r²SCAN gives C_N (next to 1 Al and 3 Ga) in AlGaInN3 in P3m1 (dopant: C, 5.56%) (remark: doubtful: the moment doesn't fit the electron count, so bands are partly filled on this k-mesh) a total spin moment per cell of 0.616 μB and a maximum local spin moment of 0.079 μB.
optB88-vdW gives neutral V_La in LaSi2TaO8 in I-4m2 (periodic cell with 48 atoms) a total spin moment per cell of 3.001 μB and a maximum local spin moment of 0.230 μB.
r2SCAN+D3(BJ) gives Sn_P (site 1 of 4) in Al7P4As3 in R3m (dopant: Sn, 25%) (remark: doubtful) a total spin moment per cell of 0.306 μB and a maximum local spin moment of 0.115 μB.
PBEsol predicts that Cd_Al (site 3 of 4) in kyanite (Al2SiO5) (1/8 substitution) has a total spin moment per cell of 0.994 μB and a maximum local spin moment of 0.187 μB.
r²SCAN predicts that Be_Al (site 2 of 2) in Al3BN4 in P-42m ((001)-oriented, in-plane biaxial strain of +2.4%, 1 of 12 sites doped) (remark: doubtful: the moment doesn't fit the electron count, so bands are partly filled on this k-mesh) has a total spin moment per cell of 0.791 μB and a maximum local spin moment of 0.105 μB.
PBEsol gives neutral V_F in alpha-aluminium trifluoride in R-3c (periodic cell with 32 atoms) a total spin moment per cell of 1 μB and a maximum local spin moment of 0.039 μB.
optB88-vdW gives Si_N (site 2 of 7) in AlGaIn5N7 in Cm (1/21 substitution) (remark: doubtful: the moment doesn't fit the electron count, so bands are partly filled on this k-mesh) a total spin moment per cell of 0.625 μB and a maximum local spin moment of 0.210 μB.
PBE gives Al_Sn in SnHfS2Se2 in C2 (1/5 substitution) a total spin moment per cell of 0.999 μB and a maximum local spin moment of 0.263 μB.